First-principles data

At the PBEsol level, Mg4IrCu2 [R-3m] shows a formation energy per atom of -0.12 eV per atom.
At the PBEsol level, a Co2WSi2(100) slab [I4/mmm] (3.5 Å film) shows an E_vac − EF of 4.68 eV.
According to mBEEF, a Sr2Pt2Sn(010) slab [C2/c] (8.9 Å film) has a calculated E_gap of 0.00 eV.
At the MS-PBEl level, a Mg2ZnSi(010) slab [Amm2] (11.7 Å film) shows a N(E) within ~0.2 eV of EF of 0.343 states/eV per atom.
At the r2SCAN+rVV10 level, Fe2CoGaC [P2/m] shows a N(E) within ~0.4 eV of EF of 0.574 states/eV per atom, a spin polarisation of the electronic states near the Fermi level of -42.20 % and a maximum spin magnetic moment on a single atom of 2.155 μB.
At the PBEsol level, the (001) surface of TiSiO4 [P-421m] (5.7 Å film) shows a specific surface energy of 0.76 J/m2.
At the PBEsol level, PtPS [P2_13] shows a Poisson's ratio from the Hill-averaged bulk and shear moduli of 0.363, an isotropic aggregate VP of 4.907 km/s, a S-wave velocity of the polycrystalline material of 2.274 km/s and an elastic-constant Debye temperature TD of 301.4 K.
According to LDA, a neutral C-site vacancy (VC) in Y2PtNiC [P4/mmm] (30-atom cell) has a N(E) within ~0.4 eV of EF of 0.566 states/eV per atom.
According to HSE06, a thin (100)-oriented layer of Ir8Rh (about 8 Å thick ({110} on the underlying cubic axes), with Ni for the outermost Ir) has a magnetic moment per atom of 0.31 Bohr magnetons per atom.
At the r2SCAN level, Ag2SnS2Te [Cmc2_1] shows a volume per atom of 27.3 Å³ per atom.
At the PBEsol level, a neutral O interstitial in Ti2In2N [R-3m] (35-atom cell, from the pure elements) shows a defect formation enthalpy ΔHf of -2.52 eV.
At the PBEsol level, Nb3W3Mo [Cm] shows a N(E) within ~0.4 eV of EF of 0.600 states/eV per atom.
At the r2SCAN+rVV10 level, a neutral Sc antisite on the Tl site (ScTl) in Na2ScTlCl6 [R3] (40-atom cell) shows a calculated maximum bandgap in the neighbourhood of the Fermi energy of 3.236 eV and a calculated energy of the lowest unoccupied state relative to the highest occupied state of 0.000 eV.
According to r2SCAN+rVV10, NiCu2Sn4 [C2/m] has a volume per atom of 18.7 Å³ per atom.
According to PBEsol, a neutral Co-on-Nb antisite in Sr2CoNbO6 [Fm-3m] (40-atom cell) has a calculated energy of the lowest unoccupied state relative to the highest occupied state of 0.000 eV.
At the r2SCAN level, Mo3RuCo2Si3 [P3m1] shows a volume per atom of 14.8 Å³ per atom.